Q: What does LDA give for AuInTeSe (P1) (remark: doubtful: it includes the strain energy of another functional's geometry)?
A: The mixing energy relative to AuInTe2 and AuInSe2 in the P1 structure is 6.212 meV atom⁻¹.